DFT results

Q: What does DFT-r2SCAN give for LiMgAuSn (F-43m) (spin polarisation off)?
A: The shear modulus is 20 GPa and the Young's modulus is 54 GPa.

Q: What does r²SCAN+U give for Ac2CoInO6 (C2/m)?
A: The shear modulus is 55 GPa and the Young's modulus is 149 GPa.

Q: What does DFT-r2SCAN give for antiperovskite Ti3InN?
A: The shear modulus is 68.6 GPa and the Young's modulus is 179 GPa.

Task: estimate the r²SCAN+U result for LaCeTeF4 (R3m).
Answer: shear modulus 42 GPa and Young's modulus 110 GPa

Q: What does DFT-r2SCAN give for NiZnB (Cmcm)?
A: The shear modulus is 80 GPa and the Young's modulus is 206 GPa.

When KF (Fm-3m) is measured, the Young's modulus is 41 GPa. When KF (rocksalt, Fm-3m) is measured, the shear modulus is 17 GPa.
Task: estimate the r²SCAN+rVV10 result for KF (Cmmm) (no spin).
Answer: shear modulus 10.2 GPa and Young's modulus 26.4 GPa

Task: estimate the DFT-r2SCAN result for GdLuAl6 (Fm-3m).
Answer: shear modulus 69.2 GPa and Young's modulus 163 GPa

Task: estimate the DFT-r2SCAN result for MgRuSi (P4/nmm).
Answer: shear modulus 56 GPa and Young's modulus 143 GPa